{"compound": "Br atom transfer from adsorbed SiBr₂I₂ to the Si-terminated (112) surface of tetragonal MoSi₂, leaving SiBrI₂*", "method": "optB88-vdW//rev-vdW-DF2", "remark": "the same calculation in rev-vdW-DF2 missed its lab check; the barrier may be far too high, as the path may not begin at the reactant's lowest pose; the saddle is mainly another motion than the bond's breaking", "energy of the transition state relative to the gas-phase reactant [eV]": -0.60}
{"compound": "decomposition of surface-bound BH₃ to surface-bound BH₂ and H on Mo(110) with 8.9 coadsorbed Cl atoms per nm²", "system": "cell cross-section 1.12 nm^2", "method": "rev-vdW-DF2", "remark": "this method missed its lab check on clean surfaces' barriers; any barrier to entering the layer is left out", "energy of the transition state relative to the gas-phase reactant [eV]": -0.90}
{"compound": "reaction Ru(Me-amd)2(CO)2* → Ru(CH3NC(CH3)NCH2)(Me-amd)(CO)2* + H* on Ru(0001) precovered with 10.1 H per nm²", "system": "1.59 nm² cell, Me-amd: N,N'-dimethylacetamidinate", "method": "r2SCAN+rVV10//rev-vdW-DF2", "remark": "the same calculation in rev-vdW-DF2 missed its lab check on clean surfaces' barriers; the search may have missed a lower arrangement of the layer; any barrier to entering the layer is left out", "energy of the transition state relative to the gas-phase reactant [eV]": -2.73}
{"compound": "the reaction O2* → 2 O* on Rh(111) precovered with 1.9 (EtCp) per nm²", "system": "1.57 nm² cell", "method": "RPBE//rev-vdW-DF2", "remark": "any barrier to entering the layer is left out", "energy of the transition state relative to the gas-phase reactant [eV]": -0.94}
{"compound": "SiHI₃* dissociation to SiHI₂* + I* on Si-terminated IrSi(011) (cell axes ordered b < a < c)", "method": "rev-vdW-DF2", "remark": "this method missed its lab check; it probably has a faster way to split; a reactant or product has no intact minimum", "energy of the transition state relative to the gas-phase reactant [eV]": -0.73}
{"compound": "dissociation of adsorbed AlCl₂I into adsorbed AlClI and Cl on the Al/Ni-terminated NiAl(110) surface", "method": "optB88-vdW//rev-vdW-DF2", "remark": "the same calculation in rev-vdW-DF2 missed its lab check", "energy of the transition state relative to the gas-phase reactant [eV]": -1.37}
{"compound": "bond scission in adsorbed CH₃Cl yielding CH₃* + Cl* on the Ni/Si termination of NiSi(010) (Miller indices for b < a < c)", "method": "RPBE//rev-vdW-DF2", "energy of the transition state relative to the gas-phase reactant [eV]": 0.84}
{"compound": "dissociation of adsorbed Al(CH₃)₂Cl into adsorbed Al(CH₃)Cl and CH₃ on Cu-precovered, Al-terminated θ-CuAl₂(001) (21.9 Cu/nm²)", "system": "cell cross-section 1.46 nm^2", "method": "r2SCAN+rVV10//rev-vdW-DF2", "remark": "the same calculation in rev-vdW-DF2 missed its lab check on clean surfaces' barriers; the layer has a lower arrangement that the search missed; the barrier may be too high, as the path starts above the reactants' lowest state; the surface itself rearranges; counts from the reactant's rearranged layer; the top may be too high, as its layer is in a higher form than the reactant's; the layer is metastable", "energy of the transition state relative to the gas-phase reactant [eV]": -1.86, "energy of the transition state less that on the clean surface, both relative to the gas [eV]": -0.72}
{"compound": "surface reaction N₂H₄* → NH₂NH* + H* on the (111) face of iridium at an initial methylcyclopentadienyl (MeCp) coverage of 1.2 nm⁻²", "system": "cell cross-section 1.61 nm^2", "method": "optB88-vdW//rev-vdW-DF2", "remark": "the same calculation in rev-vdW-DF2 missed its lab check on clean surfaces' barriers; any barrier to entering the layer is left out", "energy of the transition state relative to the gas-phase reactant [eV]": -0.63}
{"compound": "dissociation of adsorbed TiI₄ into adsorbed TiI₃ and I on the N/Ti-terminated TiN(100) surface", "method": "optB88-vdW//rev-vdW-DF2", "remark": "the same calculation in rev-vdW-DF2 missed its lab check; DFT didn't follow the whole path", "energy of the transition state relative to the gas-phase reactant [eV]": -2.13}
{"compound": "dissociation of adsorbed SiCl₂(CH₃)₂ into adsorbed SiCl(CH₃)₂ and Cl on Cu(111)", "method": "RPBE//rev-vdW-DF2", "energy of the transition state relative to the gas-phase reactant [eV]": 1.66}
{"compound": "dissociation of adsorbed SiBr₂Cl₂ into adsorbed SiBr₂Cl and adsorbed Cl on the Si-terminated (021) surface of C49-TiSi₂ (indexed with a < c < b)", "method": "RPBE//rev-vdW-DF2", "energy of the transition state relative to the gas-phase reactant [eV]": 1.14}